Task: estimate the PET-OMat-S (machine-learned potential) result for Sn substituting for Al in GaAlPSb (R3m) (1 in 7).
Answer: substitution energy 0.8 eV

Task: estimate the r2SCAN result for a (11-20)-oriented surface of rhombohedral S2TlY (R-3m) (5.9 Å slab).
Answer: CBM depth below vacuum 3.1 eV

Task: estimate the PBEsol+D3 result for a (11-20)-oriented surface of trigonal AlInN2 (P3m1) (4.9 Å slab) (remark: doubtful: it includes the strain energy of another functional's geometry).
Answer: E_surf 2.0 J m⁻²

Task: estimate the r2SCAN+D4 result for a (11-20)-oriented surface of trigonal HgSeTeZn (P3m1) (4.3 Å slab).
Answer: CBM depth below vacuum 3.4 eV

Task: estimate the AM05 result for a (110) thin film of CdLa (around 11 angstroms thick, outermost cadmium swapped out for zinc).
Answer: N(E) within ~0.2 eV of E_F 1.056 states/eV per atom

Task: estimate the r2SCAN+rVV10 result for a freestanding sheet of rhombohedral BiSSbTe2 (R3m) (1-layer-thick film).
Answer: energy of cleavage 0.3 J m⁻²

Q: What does PBE+D3(BJ) give for trigonal HfS4Zr (P-3m1) (biaxially strained by +1.5% in the (0001) plane)?
A: The calculated max. energy gap near E_F is 0.791 eV and the calculated E_LUMO − E_HOMO is 0.791 eV.

Q: What does LDA give for a (111) film of TiCo3 (about 8 Å thick, with Pt for the outermost Co)?
A: The work function Φ is 5.6 eV.

Q: What does LDA give for Sb on the Sn site (Sb_Sn) in trigonal Ge7Sn (P3m1) (1 in every 4 substituted) (remark: doubtful: it includes the strain energy of another functional's geometry)?
A: The substitution energy is 0.4 eV.

Task: estimate the LDA result for a (11-20)-oriented surface of trigonal As3GaIn2 (P3m1) (8.4 Å slab).
Answer: CBM depth below vacuum 4.3 eV

Q: What does PBE give for a (001)-oriented surface of tetragonal ruthenium(IV) oxide (P42/mnm) (10.8 Å slab)?
A: The work function Φ is 4.4 eV.
As measured, RuO2 (P42/mnm) has a work function of 5 eV.

Q: What does r2SCAN+SOC give for Cu on a lattice site (Cu_Pt) in cubic platinum (Fm-3m) (1 in every 27 substituted)?
A: The N(E) within ~0.4 eV of E_F is 1.248 states/eV per atom.

Task: estimate the PBEsol result for a (100)-oriented surface of t-hafnia (8.9 Å slab).
Answer: CBM depth below vacuum 1.8 eV
Experiment gives HfO2 (phase not stated) an electron affinity of 2.7 eV.

Q: What does PBEsol give for the (010) surface of Hg2SeTe (Pmc21) (7.7 Å film)?
A: The ionisation energy is 4.9 eV.

Task: estimate the PBEsol result for the (10-10) surface of YSc2N3 (P-3m1) (8.5 Å film).
Answer: work function Φ 3.7 eV

Q: What does r2SCAN give for B on the C site (B_C) in trigonal Y2CH2 (P-3m1) (1 in every 6 substituted)?
A: The N(E) within ~0.4 eV of E_F is 0.269 states/eV per atom.